{"compound": "As4 Cu3 Mg3 O16", "space_group": "P21/c", "method": "DFT-r2SCAN", "formation energy [eV per atom]": -1.64}
{"compound": "Rh2PdIn4", "space_group": "I4/mmm", "method": "DFT-r2SCAN", "formation energy [eV per atom]": -0.48}
{"compound": "Ca2 Cu1 Zn1", "space_group": "Amm2", "method": "DFT-r2SCAN", "formation energy [eV per atom]": -0.18}
{"compound": "La4 Sb8 Zn3", "space_group": "I-42m", "method": "r²SCAN+rVV10", "formation energy [eV per atom]": -0.89}
{"compound": "Ag1 Mg1 Pd4", "space_group": "Cmmm", "method": "DFT-r2SCAN", "formation energy [eV per atom]": -0.31}
{"compound": "V5Mn6Al", "space_group": "Immm", "method": "DFT-r2SCAN", "formation energy [eV per atom]": -0.28}
{"compound": "Cu2 Mg1 O8 P2", "space_group": "C2", "method": "r²SCAN+U", "formation energy [eV per atom]": -2.09}
{"compound": "Ga4 Hf1 Sc3", "space_group": "Pmma", "method": "DFT-r2SCAN", "formation energy [eV per atom]": -0.55}
{"compound": "Br6 Fe1 Hf1", "space_group": "C2/c", "method": "r²SCAN+U+rVV10", "formation energy [eV per atom]": -1.30}
{"compound": "Ag1 Bi1 Ca1", "space_group": "Pnma", "method": "r²SCAN+rVV10", "formation energy [eV per atom]": -0.64}
{"compound": "Ag1 Pt15 Zn4", "space_group": "P4/mmm", "method": "DFT-r2SCAN", "formation energy [eV per atom]": -0.29}
{"compound": "I4 K2 Ni1", "space_group": "P-1", "method": "r²SCAN+U+rVV10", "formation energy [eV per atom]": -1.04}